Calculated properties

hybrid DFT (HSE06) gives B on C's site next to Be on Si's site in 4H-SiC (P63mc) (4H polytype, charge -2, spin 1/2, on the hexagonal site of Si and the quasi-cubic site of C, about Cs symmetry, nucleus: C with 3 Si at 1.84 to 1.85 Å and 1 Be at 1.85 Å, 3.11 Å from the atom with the most spin, mean of 2 alike) an A_iso(¹³C) of 14.2 MHz, an anisotropic ¹³C HFC A_aniso (A∥ = A_iso + 2A_aniso) of 3.90 MHz, a net spin within the atom's Voronoi cell of 0.035 electrons, a s contribution to the site's PAW-sphere spin magnetisation of 0.003 electrons and a Np↑ − Np↓ in the atom's PAW sphere of 0.018 electrons. DD-PBE0 on HSE06 geometries gives Mg on C's site next to a vacancy of C in C (Fd-3m) (charge -1, spin 3/2, about C2h symmetry, nucleus: C with 4 C at 1.54 to 1.55 Å, 2.42 Å from the atom with the most spin, mean of 4 alike) (remark: the ground state is unsure) an A_iso(¹³C) of 7.76 MHz, an anisotropic ¹³C HFC A_aniso (A∥ = A_iso + 2A_aniso) of 1.43 MHz and a net spin within the atom's Voronoi cell of 0.030 electrons.